At the PBE+D3(BJ) level, trigonal Nb<sub>2</sub>S<sub>3</sub>Te (P3m1, No. 156) shows an energy of formation of -1.0 eV per atom.

According to SevenNet-0 (machine-learned potential), monoclinic Sc<sub>2</sub>GaAlO<sub>6</sub> (Cm, No. 8) has an energy of formation of -2.9 eV per atom.

At the r2SCAN+rVV10 level, trigonal VZr<sub>2</sub>Se<sub>6</sub> (P-3m1, No. 164) (remark: doubtful: it includes the strain energy of another functional's geometry) shows an energy of formation of -1.3 eV per atom.

At the PBEsol level, TaNbP2 (P3m1) shows an energy of formation of -0.1 eV per atom.

At the r2SCAN+rVV10 level, orthorhombic In<sub>3</sub>AlB<sub>2</sub>N<sub>6</sub> (Amm2, No. 38) (remark: doubtful: it includes the strain energy of another functional's geometry) shows an energy of formation of -0.1 eV per atom.

At the PBE+U level, Ga2CrO5 (Cmcm) shows an energy of formation of -2.1 eV per atom.

At the PBE level, rhombohedral ReSSe (R3m, No. 160) (remark: doubtful: it includes the strain energy of another functional's geometry) shows an energy of formation of -0.2 eV per atom.

According to PBE, monoclinic CaMn<sub>2</sub>O<sub>4</sub> (C2/c, No. 15) has an energy of formation of -2.1 eV per atom.